Calculated properties

formula & symmetry & case & functional & remark & result \\
\hline
theta-Al2O3 & C2/m & Ga migration by the interstitial mechanism, path: the lowest for long-range travel along one line, charge +1 & HSE & a rival form or path lies close; not checked against measurements & lowest principal value of the migration dipole tensor, P$_{saddle}$ − ⟨P$_{ground}$⟩ with the ground state averaged over its orientations (positive when it dilates the lattice) -12.2 eV; intermediate principal value of the saddle-point elastic dipole tensor relative to the orientation-averaged ground state (positive = expansive) 0.1 eV; ΔP$_{max}$, largest principal elastic dipole of the transition state after subtracting the orientation-averaged ground-state dipole (positive for dilatation of the crystal) 5.5 eV \\
gaseous WCl4(OH)⁻ & - & triplet, anion of: tetrachloro(hydroxo)tungsten & B2GP-PLYP-D3(BJ)//ωB97X-D3(BJ) & the singlet is spin-contaminated, so the true gap is probably about twice this & ΔE$_{elec}$(singlet − triplet) 0.35 eV \\
Cl substituting for Mo at the (112)[1-10] symmetric tilt grain boundary in C11b MoSi2 & - & one solute atom per 0.82 nm² & r²SCAN & not checked against measurements & Δ(2γ_int) per solute atom in the Rice-Wang model, solute in the as-cleaved position (negative = embrittling) -4.78 eV; change in work of separation per unit area (solute left in its as-cleaved position) -0.94 J m⁻²; free surface segregation energy E$_{seg}$ (bulk MoSi$_2$ substitutional reference, solute not moved from its as-cleaved site, exothermic negative) -6.91 eV \\
Os2Al3 & I4/mmm & interstitial Al, Al-Al dumbbell on Al's site, oriented about ⟨010⟩ & r2SCAN + dilute-defect thermodynamics with r2SCAN vibrations & not checked against measurements; uses lower magnetic states in which it wasn't relaxed & log10 c$_{eq}$ (per lattice site) at 400 °C, stoichiometric composition -37.7; base-10 logarithm of the equilibrium number of defects per lattice site at 400 °C in off-stoichiometric material with 0.2 at.% excess aluminum -34.4; base-10 logarithm of the equilibrium number of defects per lattice site at 400 °C in off-stoichiometric material with 0.2 at.% excess osmium -41.0 \\
zinc-blende GeSi & F-43m & Mg on Ge's site, ordered model, charge -2 & r²SCAN & - & distance of the magnesium atom from its nominal lattice position 0.00 Å \\
La$_4$B$_2$CI$_5$ & C2/m, No. 12 & r2SCAN structure, axes b < c < a & LAK + Boltzmann transport with a constant mean free path & not checked against measurements; without dispersion, so weakly bound layers or chains may lie too far apart & [ρ(B) − ρ(0)]/ρ(0) (orbital, B ⊥ J, mean of three axes, Bλ = 100 T nm) 1.5 %; [ρ(B) − ρ(0)]/ρ(0) (orbital, B ⊥ J, mean of three axes, Bλ = 1000 T nm) 140 %; longitudinal orbital MR (three-axis average, field × mean free path = 100 T nm) 0.93 %; longitudinal orbital MR (three-axis average, field × mean free path = 1000 T nm) 40 % \\
InGaZnO$_4$ in the amorphous phase & - & O atom (bonded to 1 In, 1 Ga and 1 Zn at 1.83 to 2.18 Å), defect-free, quenched sample 4 & LAK on r2SCAN geometries & such values missed their lab check; a learned potential made the glass & electric quadrupole coupling constant C_Q of the O-17 nucleus 4.88 MHz \\
a-InZnO (In:Zn = 1:1) & - & Zn atom (with a share of the trapped electrons; neighbours O at 1.98, 2.06 and 2.10 Å; nearest metal Zn at 2.62 Å; 4.12 Å from the defect) at interstitial H (charge -1; as a hydroxyl; nearest metals Zn at 2.0 Å, In at 2.4 Å, In at 2.7 Å, In at 2.7 Å and In at 3.0 Å) & r²SCAN & not checked against measurements; a learned potential made the glass; metals trap two of the electrons, and in HSE06 such forms are almost never as stable as charge +1; without the cell's charged background, about 0.2 eV higher per unit of positive charge; with the core hole its sign may differ & Zn 1s BE shift (initial state only) vs. mean Zn BE of the defect-free film 0.95 eV; initial-state chemical shift of the Zn 1s XPS binding energy from the same atom's defect-free value 0.74 eV \\
gas-phase reaction Mo(O)HBr2 → MoOBr + HBr & - & - & PBE0-D3(BJ) & - & transition-state imaginary wavenumber (magnitude) 856 cm⁻¹; transition-state Mo-H bond length (bond being broken) 2.687 Å; transition-state Mo-Br bond length (bond being broken) 2.526 Å; d(Br-H) of the forming bond in the transition state 1.476 Å \\
regular Al-O bond near the interface of Al2O3 on As-terminated In0.5Ga0.5As(001) & - & 1.0 Å into the amorphous Al2O3 from interface 1, the upper As-terminated (001) face of In0.5Ga0.5As against Al2O3, total charge 0, reaction: Al-O + HF → Al-F + H-O & r2SCAN+rVV10 & one path at one site in one model; the bonds that change differ from those named; not checked against measurements & energy of the reaction-path starting point relative to the neutral site and HF at infinite separation -0.44 eV; E$_{TS}$ − E(site⁰) − E(HF, gas) 0.65 eV; energy of the final state with respect to the neutral site plus free HF -0.19 eV \\
gas-phase fragmentation of CF$_3$CF=CHF into CF$_3$CFCH and atomic fluorine & - & parent molecule: (Z)-1,2,3,3,3-pentafluoropropene & CCSD(T)//ωB97X-D3(BJ) & not checked against measurements & bond strength (BDE, 0 K) 5.19 eV \\
an isolated pair of neutral Be and Mg atoms & - & lowest electronic state found, relative to the separate atoms & scalar-relativistic CCSD(T) & not checked against measurements; less sure, as one determinant describes the pair poorly & interaction potential at an internuclear distance of 1.4 Å 7.990 eV; interaction potential at an internuclear distance of 2.4 Å 0.395 eV; interaction potential at an internuclear distance of 2.6 Å 0.177 eV \\